Calculated properties

- GePd₂Si (P2₁), +1.5% isotropic strain within the (100) plane: DFT (PBEsol) (remark: doubtful) energy difference ΔE with respect to the unstrained lattice 2.919 meV per atom
- Pb₃S₂Se₂Zn (P3m1): HSE06 hybrid DFT calculated energy band gap 1.36 eV
- AsGa₃InP₃ (P3m1): r2SCAN meta-GGA average volume per atom 22.4 A^3/atom
- Al₆TaTi (Cmmm): EAM (force field) isotropic shear modulus μ (Hill approximation) 21.11 GPa, aggregate Young's modulus Y (VRH) 59.00 GPa, VRH Poisson's ratio 0.397, longitudinal wave velocity of the polycrystalline aggregate 5.064 km/s, transverse wave speed c_T in a polycrystalline solid 2.090 km/s, Debye temperature from elastic constants 275.0 K
- InN₂Sc (C2/m), +1.5% [001]/[010] shear strain: HSEsol calculated energy band gap 2.53 eV
- SiSn (I4̄m2): RPBE calculated energy band gap 0.00 eV
- CuInTe₂ (C2/m), +1% (100) biaxial strain, out-of-plane dimension fixed: PBE+D4 DOS near E_F (about ±0.2 eV) 0.650 states/eV per atom, average Fermi velocity 5.919 10⁵ m/s, energy difference ΔE with respect to the unstrained lattice 2.155 meV per atom, direction-averaged in-plane stress σ_ip (positive for tension) 1.306 GPa
- AlN, +1.6% isotropic strain within the (112̄0) plane: PBE0@PBE calculated smallest direct gap 6.004 eV; vs lab value: unstrained AlN (wurtzite, P63mc): band gap 6.2 eV (300 K, direct)